Simulation summary

In$_3$Al$_3$P$_5$Sb [P3m1] was studied in r²SCAN+D3(BJ), where its theoretical bandgap energy equals 0.00 eV.

FeNi$_5$ [P4/mmm] was studied in DFT (LDA), where its net magnetic moment μ equals 0.90 μB/atom.

Within BEEF-vdW, Ir3Ni2Cu [P4mm] is found to have a DOS near E$_F$ (about ±0.2 eV) of 1.547 states/eV per atom.

Within DFT-HSE06, ZnHfO$_3$ [I4/mcm] is found to have a density ρ of 8.040 g/cm³, a mean nearest-neighbor separation of 2.082 angstrom, a lattice parameter a of 5.549 angstrom, a lattice constant c of 7.831 angstrom and a mean distance d$_{avg}$ of the 8 nearest atoms from the Zn site of 2.549 angstrom.